Computed values

PET-OMat-S (machine-learned potential) predicts that Nb3VCr2Co2 (Pmm2) has an energy relative to the I4mm order of -5.707 meV/atom.
rev-vdW-DF2 predicts that Hf4Ag3PdCu4 (Cmmm) (remark: doubtful: it includes the strain energy of another functional's geometry) has an energy relative to the I4mm order of -0.398 meV/atom.
DFT (PBEsol) predicts that BaSrCa4P2Bi2 (P4mm) (P4mm-ordered, unlike-pair fraction 0%) has an energy relative to the I4mm order of -3.236 meV/atom.
r2SCAN meta-GGA predicts that KRb3Li4Te4 (P-1) has an energy relative to the I4mm order of -0.331 meV/atom.
r2SCAN+rVV10 gives MgCo2AsP (Fmm2) (Fmm2-type ordering) (remark: doubtful: it includes the strain energy of another functional's geometry) an energy relative to the I4mm order of -26.08 meV/atom.
HSE06 hybrid DFT gives VWMoPd (P4mm) (P4mm-ordered, unlike-pair fraction 29%) (remark: doubtful: it includes the strain energy of another functional's geometry) an energy relative to the I4mm order of -26.90 meV/atom.
SG4 predicts that Pt2Ni2AgRu3 (Amm2) (remark: doubtful: it includes the strain energy of another functional's geometry) has an energy relative to the I4mm order of -59.09 meV/atom.
WC gives Li2CaAsP (Fmm2) (Fmm2-type ordering) (remark: doubtful: it includes the strain energy of another functional's geometry) an energy relative to the I4mm order of -0.803 meV/atom.
HSE06 hybrid DFT predicts that BaSrHfS4 (Cmmm) has an energy relative to the I4mm order of 0.178 meV/atom.
DFT-LDA gives Pt2CoPdNi4Si4 (Amm2) (remark: doubtful: it includes the strain energy of another functional's geometry) an energy relative to the I4mm order of -6.334 meV/atom.
HSE06 hybrid DFT predicts that La3NdTe4Cl4 (Pmm2) (remark: doubtful: it includes the strain energy of another functional's geometry) has an energy relative to the I4mm order of -0.455 meV/atom.
r2SCAN meta-GGA predicts that Rb2I3BrF2 (Amm2) (Amm2 order with 0% unlike pairs) has an energy relative to the I4mm order of 24.54 meV/atom.
r2SCAN meta-GGA predicts that Nb3MoAl4 (Amm2) (remark: doubtful: it includes the strain energy of another functional's geometry) has an energy relative to the I4mm order of -1.954 meV/atom.
HSE06 hybrid DFT gives Nb4Ru4CN3 (Amm2) (remark: doubtful: it includes the strain energy of another functional's geometry) an energy relative to the I4mm order of -3.808 meV/atom.
DFT (PBEsol) gives K4Ca4AsP3 (Amm2) an energy relative to the I4mm order of -0.044 meV/atom.
TPSS gives MgZr2ScRu2 (I4/mmm) (remark: doubtful: it includes the strain energy of another functional's geometry) an energy relative to the I4mm order of -14.06 meV/atom.